{"compound": "RbCuUTe3", "space_group": "Cmcm", "method": "r2SCAN+rVV10", "effective mass of holes in the c direction [m_0]": 1.1, "hole effective mass along the a axis [m_0]": 29}
{"compound": "triclinic CsPr(CO3)2", "space_group": "P-1, #2", "method": "HSE06", "remark": "4f levels left out", "calculated minimum direct band gap [eV]": 6.52}
{"compound": "orthorhombic La2CoNiSn4", "space_group": "Amm2, #38", "method": "r2SCAN", "N_5d(E_F) of La in states/(eV·La atom)": 0.37, "N_4f(E_F) of La in states/(eV·La atom)": 0.064, "N_3d(E_F) of Co in states/(eV·Co atom)": 0.46, "N_3d(E_F) of Ni in states/(eV·Ni atom)": 0.36, "N_5s(E_F) of Sn in states/(eV·Sn atom)": 0.022, "N_5p(E_F) of Sn in states/(eV·Sn atom)": 0.15}
{"compound": "Rb2Hg(CN)4", "space_group": "Fd-3m", "method": "r2SCAN+rVV10", "CBM effective mass [m_0]": 8.40}
{"compound": "hexagonal Hf2CoP2", "space_group": "P63/mmc, #194", "method": "r2SCAN", "magnetic moment [μB/atom]": 0.0}
{"compound": "wolframite-type NiMoO4", "space_group": "P2/c", "method": "r2SCAN+U", "Ni-site V_zz [×10²¹ V/m²]": -0.39, "Ni quadrupolar asymmetry parameter η_Q": 0.51, "Ni NQCC (absolute value) [MHz]": 1.53, "highest-frequency Ni NQR line [MHz]": 0.798, "Mo-site V_zz [×10²¹ V/m²]": 10.1, "Mo quadrupolar asymmetry parameter η_Q": 0.88}
{"compound": "Sc2MnGe2", "space_group": "P4/mbm", "method": "r2SCAN", "3d orbital population per Sc atom (occupied states)": 1.9, "scandium 3d band centre (filled states only, Fermi level at zero) [eV]": -1.92, "3d orbital population per Mn atom (occupied states)": 5.5, "manganese 3d band centre (filled states only, Fermi level at zero) [eV]": -3.02, "4s orbital population per Ge atom (occupied states)": 1.4, "germanium 4s band centre (filled states only, Fermi level at zero) [eV]": -9.07}
{"compound": "rhombohedral Fe3Co2Ga3", "space_group": "R3m, #160", "method": "r2SCAN", "N_3d(E_F) of Fe in states/(eV·Fe atom)": 0.63, "N_3d(E_F) of Co in states/(eV·Co atom)": 0.69, "N_4s(E_F) of Ga in states/(eV·Ga atom)": 0.034, "N_4p(E_F) of Ga in states/(eV·Ga atom)": 0.18}